Calculated properties

aqueous cleavage of the Si-O bond of SiH(OSiH3)2-OSiH3 (a cluster model of hydrogen silsesquioxane) by acid hydrolysis with H3O⁺, 3 further explicit waters, etchant at 1 mol/L, associative path
functional: LC-ωPBE-D3(BJ)/SMD//B3LYP-D4
remark: this method missed its lab check; the change with temperature is unreliable; probably too high, as the hydronium must stay beside the bond
lg(k/s⁻¹) per bond from Eyring theory at 80 °C and c(etchant) = 1 mol/L: -2.1
lg(k/s⁻¹) per bond from Eyring theory at 160 °C and c(etchant) = 1 mol/L: -1.3

the aqueous cleavage of the Si-Ge bond of SiH(GeH3)2-GeH3 (a cluster model of SiGe) by HF, 3 further explicit waters, etchant at 1 mol/L, associative path
functional: ωB97M-V/C-PCM//B3LYP-D4
remark: this method missed its lab check; the change with temperature is unreliable; ωB97M-V's barriers for Ge and SiGe are far above those from measured etch rates
lg(k/s⁻¹) per bond from Eyring theory at 80 °C and c(etchant) = 1 mol/L: -7.0

aqueous cleavage of the Sb-O bond of Sb(OH)2-OSb(OH)2 (a cluster model of the native oxide of a III-V compound of Sb) by OH⁻, 3 further explicit waters, etchant at 1 mol/L, associative path
functional: PBE0-D3(BJ)/SMD//B3LYP-D4
remark: this method missed its lab check; the change with temperature is unreliable
lg(k/s⁻¹) per bond from Eyring theory at 80 °C and c(etchant) = 1 mol/L: 7.9

aqueous cleavage of the Hf-O bond of Hf(OH)3-OTi(OH)3 (a cluster model of doped or mixed HfO2) by HCl, 3 further explicit waters, etchant at 1 mol/L, its parts already together, a path on which the metal first binds the new group
functional: ωB97M-V/C-PCM//B3LYP-D4
remark: this method missed its lab check; the change with temperature is unreliable; the metal has fewer neighbors than in many solids, so may react far more easily than its film; the metal may hold too few waters; ωB97M-V's barriers on metals are below measured ones; forms with a further bridge, which can be much lower, were left out
log10 of the Eyring rate constant per bond (s⁻¹) at 80 °C and 1 M preassociated etchant: -1.3

aqueous-phase hydrolysis by H2O of the Si–N bond of the SiO_xN_y model cluster Si(NHSiH3)(OSiH3)(OH)-NHSiH3, 3 further explicit waters, in pure water, associative path
functional: LC-ωPBE-D3(BJ)/SMD//B3LYP-D4
remark: this method missed its lab check; the change with temperature is unreliable; ωB97M-V's Si-N barriers are far below those from measured etch rates
log10 k (Eyring, per bond, k in s⁻¹, 80 °C, pure water): -1.4
log10 k (Eyring, per bond, k in s⁻¹, 160 °C, pure water): -0.7

Si–C scission (cluster: Si(OH)F2-CH3, model for: low-k SiCOH, etchant: aq. F⁻), 3 further explicit waters, etchant at 1 mol/L, associative path
functional: ωB97M-V/C-PCM//B3LYP-D4
remark: this method missed its lab check; the change with temperature is unreliable
lg(k/s⁻¹) per bond from Eyring theory at 80 °C and c(etchant) = 1 mol/L: -10.1

reaction of the HF2⁻ anion with SiH(GeH3)(OH)–GeH3 (model compound for SiGe) that cleaves the Si–Ge linkage in water, 3 further explicit waters, etchant at 1 mol/L, associative path
functional: LC-ωPBE-D3(BJ)/SMD//B3LYP-D4
remark: this method missed its lab check; the change with temperature is unreliable; a lower path may exist; ωB97M-V's barriers for Ge and SiGe are far above those from measured etch rates
lg(k/s⁻¹) per bond from Eyring theory at 80 °C and c(etchant) = 1 mol/L: 0.2

the aqueous cleavage of the Nb-O bond of NbO(OH)2-ONbO(OH)2 (a cluster model of Nb2O5) by HF, 3 further explicit waters, etchant at 1 mol/L, a path on which the metal first binds the new group
functional: PBE0-D3(BJ)/SMD//B3LYP-D4
remark: this method missed its lab check; the change with temperature is unreliable; a lower path may exist; the metal has fewer neighbors than in many solids, so may react far more easily than its film; the metal may hold too few waters; ωB97M-V's barriers on metals are below measured ones; forms with a further bridge, which can be much lower, were left out
lg(k/s⁻¹) per bond from Eyring theory at 80 °C and c(etchant) = 1 mol/L: 2.6

the aqueous oxidation of the Si-Si bond of Si(SiH3)2(OH)-SiH3 (a cluster model of silicon) by H2O2, 1 further explicit water, etchant at 1 mol/L, multistep oxidation
functional: r²SCAN-D4/SMD//B3LYP-D4
remark: this method missed its lab check; the change with temperature is unreliable
lg(k/s⁻¹) per bond from Eyring theory at 80 °C and c(etchant) = 1 mol/L: -3.7

rupture of the Si–N linkage upon HF2⁻ attack on SiF3–NH2 (a molecular model of silicon nitride) in aqueous media, 3 further explicit waters, etchant at 1 mol/L, associative path
functional: r²SCAN-D4/SMD//B3LYP-D4
remark: this method missed its lab check; the change with temperature is unreliable; another path, with a much lower barrier, may be taken instead; ωB97M-V's Si-N barriers are far below those from measured etch rates
lg(k/s⁻¹) per bond from Eyring theory at 80 °C and c(etchant) = 1 mol/L: 5.7

aqueous cleavage of the Sn-O bond of Sn(OH)3-OZn(OH)(H2O)2 (a cluster model of an oxide of In, Ga, Zn or Sn, such as IGZO or ITO) by H3PO4, 3 further explicit waters, etchant at 1 mol/L, a path on which the metal first binds the new group
functional: ωB97M-V/C-PCM//B3LYP-D4
remark: this method missed its lab check; the change with temperature is unreliable; the metal has fewer neighbors than in many solids, so may react far more easily than its film; the metal may hold too few waters; ωB97M-V's barriers on metals are below measured ones; forms with a further bridge, which can be much lower, were left out
lg(k/s⁻¹) per bond from Eyring theory at 80 °C and c(etchant) = 1 mol/L: 0.5
lg(k/s⁻¹) per bond from Eyring theory at 160 °C and c(etchant) = 1 mol/L: 2.5

the aqueous cleavage of the Ge-Te bond of GeH2(OH)-TeGeH3 (a cluster model of GeTe) by HBr, 3 further explicit waters, etchant at 1 mol/L, its parts already together, direct path with no adduct
functional: r²SCAN-D4/SMD//B3LYP-D4
remark: this method missed its lab check; the change with temperature is unreliable; the vibrations don't confirm a saddle
log10 of the Eyring rate constant per bond (s⁻¹) at 80 °C and 1 M preassociated etchant: 2.0

P–O scission by HF(aq) in PO(OH)2-OPO(OH)2 (PSG cluster model), 3 further explicit waters, etchant at 1 mol/L, associative path
functional: PBE0-D3(BJ)/SMD//B3LYP-D4
remark: this method missed its lab check; the change with temperature is unreliable
lg(k/s⁻¹) per bond from Eyring theory at 80 °C and c(etchant) = 1 mol/L: -0.4

the aqueous cleavage of the Ge-H bond of Ge(SiH3)2F-H (a cluster model of SiGe) by HF, 3 further explicit waters, etchant at 1 mol/L, associative path
functional: ωB97M-V/C-PCM//B3LYP-D4
remark: this method missed its lab check; the change with temperature is unreliable; ωB97M-V's barriers for Ge and SiGe are far above those from measured etch rates
lg(k/s⁻¹) per bond from Eyring theory at 80 °C and c(etchant) = 1 mol/L: -7.7

water-induced In–P bond scission in aqueous In(OH)2(H2O)-PH2 (a molecular model of InP), 3 further explicit waters, in pure water, hydrolysis
functional: r²SCAN-D4/SMD//B3LYP-D4
remark: this method missed its lab check; the change with temperature is unreliable; rough, as its top isn't a saddle; the metal has fewer neighbors than in many solids, so may react far more easily than its film; the metal may hold too few waters; ωB97M-V's barriers on metals are below measured ones
log10 k (Eyring, per bond, k in s⁻¹, 80 °C, pure water): -3.0
log10 k (Eyring, per bond, k in s⁻¹, 160 °C, pure water): -1.4

wet-etch step in which aqueous H3PO4 breaks the In-N bond of [In(OH)3-NH2]⁻ (model cluster for InN at high pH), 3 further explicit waters, etchant at 1 mol/L, a path on which the metal first binds the new group
functional: PBE0-D3(BJ)/SMD//B3LYP-D4
remark: this method missed its lab check; the change with temperature is unreliable; the metal has fewer neighbors than in many solids, so may react far more easily than its film; the metal may hold too few waters; ωB97M-V's barriers on metals are below measured ones
lg(k/s⁻¹) per bond from Eyring theory at 80 °C and c(etchant) = 1 mol/L: 5.7
lg(k/s⁻¹) per bond from Eyring theory at 160 °C and c(etchant) = 1 mol/L: 7.1